First-principles data

| crystal | space group | case | functional | remark | result | measured |
|---|---|---|---|---|---|---|
| Ge2ZrTiO6 | #225 | - | MACE-MPA-0 (machine-learned potential) | - | cell volume per atom 13.0 Å3/atom | - |
| B2SbAs | P-4m2 | - | PBE | - | second-order elastic constant C33 218.2 GPa; second-order elastic constant C44 116.2 GPa; ν_H 0.148; estimated Vickers hardness (empirical correlation) 15.12 GPa; longitudinal sound velocity v_l (polycrystalline) 6.584 km s⁻¹; aggregate shear-wave velocity V_S 4.233 km s⁻¹ | - |
| MnZrO3 | #148 | with the lattice vectors of MnTiO3 | PBE+U | - | maximum site-projected spin moment 4.411 μ_B | - |
| Hf4CrN5 | I4/m | -3% biaxial strain in the (001) plane, other dimensions held | PBEsol | doubtful | energy relative to the unstrained structure 50.40 meV atom⁻¹ | - |
| Si2GeO6 | #21 | uniaxial strain ε = -1% along [100] | PBEsol | doubtful | hole conductivity effective mass (directional harmonic mean) 2.774 m₀ | - |
| Co3Al5 | #6 | - | PET-OMat-S (machine-learned potential) | - | formation energy -0.32 eV per atom | - |
| AlBN2 | #187 | - | MACE-MPA-0+D3(BJ) (machine-learned potential) | - | cell volume per atom 11.3 Å3/atom | - |
| 8H-SiC | - | uniaxial strain ε = +1% along [1-100] | PBE | - | lattice parameter a 3.117 Å; c-axis length 20.23 Å; calculated density 3.149 g/cm^3; mean NN distance 1.898 Å; shortest C–X distance (X in the first shell) 1.898 Å; longest C bond length in the first coordination shell 1.908 Å | unstrained SiC (8H, P63mc): a = 3.079, c = 20.147 Å (300 K); unstrained SiC (hexagonal, P63mc): density = 3.21 g/cm³ (293 K) |
| Co4B3 | #15 | uniaxial strain ε = -3% along [010] | PET-OMat-S (machine-learned potential) | - | energy relative to the unstrained structure 6.158 meV atom⁻¹; tension-positive uniaxial stress -7.815 GPa | - |
| KBiHf2O6 | #25 | uniaxial strain ε = -1.5% along [100] | PBE | - | electron effective mass 1.25 m₀ | - |
| WSSe | - | nanosheet, +1.6% in-plane biaxial strain | PBE | - | energy relative to the unstrained structure 7.342 meV atom⁻¹; average in-plane stress σ_2D (+ tensile, − compressive) 2.388 N/m | - |
| Ta2Nb3C2N3 | #38 | +1% isotropic strain within the (001) plane | r²SCAN | - | longest N bond length in the first coordination shell 2.295 Å; out-of-plane strain ε_⊥ for the (001) orientation -0.573 % | - |
| NiMn2Te4 | #227 | - | LDA | - | density of states within about 0.4 eV of the Fermi energy 0.736 states/eV per atom; spin polarization P close to the Fermi level -4.73 %; maximum site-projected spin moment 3.062 μ_B | - |
| Ta2VRu3Si3 | #38 | with the lattice vectors of Zr2VRu3Si3 | PBEsol | - | mean NN distance 2.519 Å; Ta-site bond length averaged over the 11 nearest neighbours 2.824 Å | - |
| Al2SbBr | Cm | - | PBE+D3(BJ) | - | cell volume per atom 27.8 Å3/atom | - |
| Ru4RhCoAl6 | #99 | +1.5% isotropic strain within the (001) plane | PBEsol | - | density of states within about 0.4 eV of the Fermi energy 0.569 states/eV per atom; energy relative to the unstrained structure 6.574 meV atom⁻¹; average in-plane stress (σ_xx + σ_yy)/2 (tensile > 0) 5.438 GPa | - |